Task: estimate the r2SCAN result for the (100) surface of CaRuNiGa2 (I-4m2) (6.2 Å thick film).
Answer: mean nearest-neighbour distance 2.509 Å, separation of the film's two opposite outermost atomic planes 4.448 Å and shortest interatomic distance d_min 2.301 Å